Formula  Space group  System  Functional  Remark  Result
KGa6 intermetallic  Pm-3m  -  vdW-DF2  -  density of states within about 0.2 eV of the Fermi level 0.483 states/eV per atom
UNCl  P4/nmm  -  DFT-LDA  doubtful  density of states within about 0.2 eV of the Fermi level 2.229 states/eV per atom; spin polarisation near the Fermi level 99.28 %
Ti2HfS4Se2  Cm  -  rev-vdW-DF2  -  density of states within about 0.2 eV of the Fermi level 0.160 states/eV per atom
YNiIn intermetallic  P-62m  -  r²SCAN  -  density of states within about 0.2 eV of the Fermi level 0.751 states/eV per atom
Ta4VPd  Amm2  -  GGA-PBEsol  -  density of states within about 0.2 eV of the Fermi level 0.893 states/eV per atom
Sc2PdSb3 (scandium palladium antimonide)  P-4m2  (001)-plane biaxial strain: +1.5%  optB88-vdW  -  density of states within about 0.2 eV of the Fermi level 0.683 states/eV per atom
La2GaAl2Pb  P-6m2  on the lattice of La2GaAl2Ge  r²SCAN  -  density of states within about 0.2 eV of the Fermi level 0.373 states/eV per atom
Cr2C (chromium carbide)  Pnnm  -  vdW-DF-cx  -  density of states within about 0.2 eV of the Fermi level 0.884 states/eV per atom
TaRe2Ga intermetallic  P4/mmm  at the lattice parameters of TaMn2Ga  SCAN  -  density of states within about 0.2 eV of the Fermi level 0.636 states/eV per atom; mean Fermi velocity 5.372 10⁵ m/s
SrCaIrPtSn4  Amm2  +1% (001) biaxial strain, out-of-plane dimension fixed  HSE  -  density of states within about 0.2 eV of the Fermi level 0.311 states/eV per atom; energy relative to the unstrained cell 3.115 meV/atom; mean in-plane stress, positive in tension 2.018 GPa
Ir5Cu intermetallic  P4/mmm  -  LAK  -  density of states within about 0.2 eV of the Fermi level 0.901 states/eV per atom
TaNb2W4Ru  R-3m  -  HSE12s  -  density of states within about 0.2 eV of the Fermi level 0.381 states/eV per atom
BaSi2 (barium silicide)  P6/mmm  -  r²SCAN  -  density of states within about 0.2 eV of the Fermi level 0.583 states/eV per atom; mean Fermi velocity 5.864 10⁵ m/s
UCoGa5 intermetallic  P4/mmm  (001)-plane biaxial strain: +1%  r²SCAN  -  density of states within about 0.2 eV of the Fermi level 0.465 states/eV per atom; energy relative to the unstrained cell 2.298 meV/atom; mean in-plane stress, positive in tension 2.129 GPa
Ag3Cu2NiIn2  R3m  -  DFT-LDA  -  density of states within about 0.2 eV of the Fermi level 0.295 states/eV per atom
Y4CNS2  P2/m  +1.6% (001) biaxial strain, out-of-plane dimension fixed  DFT-LDA  -  density of states within about 0.2 eV of the Fermi level 0.228 states/eV per atom
Mn4AuC2As  P-6m2  -  HISS  doubtful  density of states within about 0.2 eV of the Fermi level 0.322 states/eV per atom
Zr2Te (zirconium telluride)  Cmcm  (010)-plane biaxial strain: -1.5%  HSEsol+SOC  -  density of states within about 0.2 eV of the Fermi level 0.416 states/eV per atom
Hf5NbC3 (hafnium niobium carbide)  P31m  -  SCAN+rVV10  -  density of states within about 0.2 eV of the Fermi level 0.749 states/eV per atom
Sc2CoAs (scandium cobalt arsenide)  Amm2  (010)-plane biaxial strain: -1.2%  r²SCAN  -  density of states within about 0.2 eV of the Fermi level 0.740 states/eV per atom; mean Fermi velocity 2.172 10⁵ m/s; energy relative to the unstrained cell 3.151 meV/atom; mean in-plane stress, positive in tension -2.204 GPa
A15 V3Sn  -  uniaxial [111] strain of -3.6%, laterally clamped  DFT-LDA  -  density of states within about 0.2 eV of the Fermi level 1.511 states/eV per atom
Y2OsNiGe4 (yttrium osmium nickel germanide)  Amm2  -  DFT-LDA  -  density of states within about 0.2 eV of the Fermi level 0.539 states/eV per atom
YCu2AlGa  I4mm  at 15 GPa  vdW-DF2  -  density of states within about 0.2 eV of the Fermi level 0.507 states/eV per atom
NbRu3 intermetallic  I4/mmm  -  DFT-LDA  -  density of states within about 0.2 eV of the Fermi level 1.079 states/eV per atom; mean Fermi velocity 4.354 10⁵ m/s
AgAuS2 (silver gold sulfide)  C2/m  +2.25% (010) biaxial strain, out-of-plane dimension fixed  rev-vdW-DF2  -  density of states within about 0.2 eV of the Fermi level 0.106 states/eV per atom; energy relative to the unstrained cell 4.426 meV/atom; mean in-plane stress, positive in tension 1.548 GPa
MnFeGe (manganese iron germanide)  Pmmn  6 GPa  r²SCAN  -  density of states within about 0.2 eV of the Fermi level 0.383 states/eV per atom; spin polarisation near the Fermi level -36.19 %; largest spin moment on one atom 3.227 μB
B2 TiRu  Pm-3m  -  DFT-LDA  -  density of states within about 0.2 eV of the Fermi level 0.262 states/eV per atom; mean Fermi velocity 7.143 10⁵ m/s
ordered Ge1.5Si0.5C  Cm  -  r2SCAN-L  -  density of states within about 0.2 eV of the Fermi level 0.060 states/eV per atom
CoRhBr6 (cobalt rhodium bromide)  R-3  -  r²SCAN  -  density of states within about 0.2 eV of the Fermi level 0.648 states/eV per atom; spin polarisation near the Fermi level -43.45 %; largest spin moment on one atom 2.541 μB
MoTaS4  P-6m2  -0.5% uniaxial strain along [0001]  r2SCAN-L  -  density of states within about 0.2 eV of the Fermi level 0.413 states/eV per atom
TiVGe (titanium vanadium germanide)  I4/mmm  -  SCAN  -  density of states within about 0.2 eV of the Fermi level 0.521 states/eV per atom
BaYCu2Sn2 intermetallic  P-3m1  -  SCAN  -  density of states within about 0.2 eV of the Fermi level 0.424 states/eV per atom